rock salt quicklime (Fm-3m, cubic) / r2SCAN+U, scaled to measurement / energy of Mn²⁺'s emission from r2SCAN+U: 2.04 eV
Cs16F15I (Fm-3m, cubic) / HSEsol / volume: 25 Å³ per atom
SrAs2O6 (P63/mcm) / r²SCAN / volume: 12 Å³ per atom
Al3GaN4 (Pm, monoclinic), (011) face / r2SCAN+rVV10 / surface energy: 2.5 J/m²
monoclinic IrO3Sr, (130) face / r²SCAN / surface energy: 1.1 J/m²
BiTe2 (C2/m, monoclinic) / rev-vdW-DF2 / density: 7.41 g/cm³ / energy above competing phases: 54 meV/atom
N5Rb3W2 (I4_1, tetragonal) / r²SCAN / shear modulus: 16 GPa / Young's modulus: 42 GPa
Au2Pd7Ta3 (I4/mmm, tetragonal) / r²SCAN / density: 14.93 g/cm³ / energy above competing phases: 22 meV/atom / cohesive energy: 5.34 eV/atom / states at Fermi level: 0.42 per eV per atom